We ran ωB97X-D3(BJ) on the gas-phase oxidative addition Ru(CH3)Cp(CO) + SiH4 → RuH(SiH3)(CH3)Cp(CO) and found that its atomic charge of Ru in the first reactant from Hirshfeld population analysis is 0.32 e, its second reactant's reacting Si–H bond length is 1.48 Å, its MBO of the reacting Si–H bond in reactant 2 is 0.96 and its silicon partial charge in reactant 2 (Hirshfeld scheme) is 0.29 e.

When the gas-phase oxidative addition Ru(PhEt) + HI → RuH(PhEt)I (PhEt: ethylbenzene) is calculated with ωB97X-V, the atomic charge of Ru in the first reactant from Hirshfeld population analysis is 0.20 e.

When the gas-phase reaction Ru(C6H6) + Si(OH)4 → RuH(OSi(OH)3)(C6H6) (second reactant: a molecular model of a silanol, in a model with no Si-H; surface modeled: silica) is calculated with ωB97X-V, the atomic charge of Ru in the first reactant from Hirshfeld population analysis is 0.20 e.

We ran ωB97X-V on the vapor-phase conversion of Ru(C6H6) into RuH(C6H6)(CH3O) via CH3OH oxidative addition and found that its atomic charge of Ru in the first reactant from Hirshfeld population analysis is 0.20 e.